Crystal  System  Method  Remark  Work function of the uncoated surface [eV]
clean Co(0001)  ordered monolayer of the thiol C4H10S (R-SH → RS* + ½ H2, R = butyl), 5.44 × 10¹⁴ molecules/cm², 2 per cell  optB88-vdW on rev-vdW-DF2 geometries  not checked against measurements; noisy by about 0.05 eV  5.22
clean Cu(100)  ordered monolayer of the thiol C8H18S (R-SH → RS* + ½ H2, R = octyl), 5.26 × 10¹⁴ molecules/cm², 2 per cell  r²SCAN+rVV10 on rev-vdW-DF2 geometries  not checked against measurements  4.66
clean W(110)  ordered monolayer of the amine C18H39N (R-NH2 → RNH2*, R = octadecyl), 4.72 × 10¹⁴ molecules/cm², 1 per cell  optB88-vdW on rev-vdW-DF2 geometries  not checked against measurements; noisy by about 0.05 eV  5.07
bare (100)-oriented TiN surface  ordered monolayer of the amine C6H7N (R-NH2 → RNH2*, R = phenyl), 3.74 × 10¹⁴ molecules/cm², 1 per cell  optB88-vdW on rev-vdW-DF2 geometries  not checked against measurements; noisy by about 0.05 eV  3.20
clean Ag(111)  ordered monolayer of the thiol C11H24S (R-SH → RS* + ½ H2, R = undecyl), 5.56 × 10¹⁴ molecules/cm², 2 per cell  BEEF-vdW on rev-vdW-DF2 geometries  not checked against measurements  4.65
clean Ru(0001)  ordered monolayer of the phosphonic acid C6H7O3P (R-PO(OH)2 → RPO3H* + ½ H2, R = phenyl), 3.97 × 10¹⁴ molecules/cm², 2 per cell  optB88-vdW on rev-vdW-DF2 geometries  not checked against measurements; noisy by about 0.05 eV  5.32
bare Au(111)  ordered monolayer of the thiol C2H6S (R-SH → RS* + ½ H2, R = ethyl), 4.58 molecules per nm², 1 per cell  rev-vdW-DF2  not checked against measurements; without the herringbone reconstruction  5.44
bare Mo(110)  ordered monolayer of the carboxylic acid C3H6O2 (R-COOH → RCOO* + ½ H2, R = ethyl), 4.09 molecules per nm², 2 per cell  BEEF-vdW on rev-vdW-DF2 geometries  not checked against measurements  4.80
clean Ir(111)  ordered monolayer of the phosphonic acid C12H27O3P (R-PO(OH)2 → RPO3H* + ½ H2, R = dodecyl), 4.49 × 10¹⁴ molecules/cm², 2 per cell  BEEF-vdW on rev-vdW-DF2 geometries  not checked against measurements  5.72